Simulation summary

compound & space group & case & functional & a-axis length [Å] & cell length b [Å] & c lattice constant [Å] & average bond length at the dopant site (4 nearest neighbors) [Å] & relative change in mean atomic volume [%] \\
\hline
ordered Ga$_{0.8}$Al$_{0.2}$Bi & Cm, No. 8 & germanium atom occupying a gallium lattice site (site 1 of 2), 1 in 12 & PBEsol & 7.779 & 22.44 & 4.496 & 2.784 & 0.775 \\